Within GGA-PBEsol, an antimony dopant on a silicon site (Sb_Si) (next to 6 Ni and 3 Pd) in trigonal PdNiSi (P31m, no. 157) (on 1 of 9 sublattice sites) is found to have a density of states within about 0.4 eV of the Fermi level of 0.234 states/eV per atom. Within GGA-PBEsol, orthorhombic TiNbSi₄ (Amm2, no. 38) is found to have a density of states within about 0.4 eV of the Fermi level of 0.405 states/eV per atom. Within GGA-PBE, cubic ZnPb (Pm3̄m, no. 221) is found to have a lattice constant a of 3.660 Å. orthorhombic HfZrO₄ (Pban, no. 50) was studied in r²SCAN, where its calculated widest gap near the Fermi level equals 4.791 eV and its calculated gap between filled and empty levels equals 4.791 eV. Within GGA-PBEsol, an arsenic dopant on a tellurium site (As_Te) (next to 3 Cd and 1 Mg) in trigonal MgCd₅Se₃Te₃ (P3m1, no. 156) (on 1 of 9 sublattice sites) (remark: doubtful) is found to have a net spin moment of the cell of 0.481 μB and a largest spin moment on one atom of 0.058 μB. cubic CdHg₃Se₄ (P4̄3m, no. 215) was studied in PET-OMat-S (machine-learned potential), where its elastic Debye temperature equals 154.7 K. Al substituting for Sn (site 2 of 2) in Ag3Zn3Sn2 (Pmm2) (1 in 8) was studied in MACE-MPA-0 (machine-learned potential), where its substitution energy equals -0.23 eV. Within GGA-PBE, neutral magnesium on the tin site (Mg_Sn) in rhombohedral MgSnBi₂ (R3m, no. 160) (28-atom supercell, elemental reference states) is found to have a formation energy of 0.26 eV. Measurements on CaWO4 (I41/a) find a = 5.24, c = 11.38 Å (scheelite) and a density of 6.1 g/cm³ (scheelite, single crystal). scheelite-type CaWO₄ was studied in DFT-LDA, where its lattice constant a equals 5.152 Å, its lattice constant c equals 11.01 Å, its density equals 6.542 g/cm³, its mean distance to the nearest neighbour equals 1.884 Å and its mean distance from W to its 4 nearest neighbours equals 1.786 Å. Within GGA-PBE, the (001) surface of monoclinic PdPtTe₂ (C2/m, no. 12) (film thickness 13.6 Å) is found to have a surface energy of 0.59 J/m2. Within PW91, the (010) surface of TiVSi4 (Amm2) (5.2 Å film) (remark: doubtful: it includes the strain energy of another functional's geometry) is found to have a surface energy of 1.83 J/m2. Within GGA-PBEsol, the (100) surface of tetragonal Cd₃Hg₂Se₅ (I4̄m2, no. 119) (film thickness 4.3 Å) is found to have an electron affinity of 4.07 eV. Within PBE+D3, the (110) surface of orthorhombic GeSiO₄ (C222₁, no. 20) (film thickness 15.2 Å) is found to have an ionization potential of 8.12 eV. Within rev-vdW-DF2, a sheet of MnNiCl2I2 (Cm) (1 layer) is found to have a cleavage energy of 0.24 J/m2. Within GGA-PBEsol, a (001) film of CoO (about 12 Å thick, with Mn for the outermost Co) is found to have a density of states within about 0.2 eV of the Fermi level of 1.110 states/eV per atom and a largest spin moment on one atom of 3.709 μB. Neutral hafnium on the antimony site (Hf_Sb) in tetragonal SrHfSb₂Te₂ (P4mm, no. 99) (24 atoms/cell) was studied in r²SCAN (remark: doubtful), where its net spin moment of the cell equals 0.406 μB and its largest spin moment on one atom equals 0.091 μB.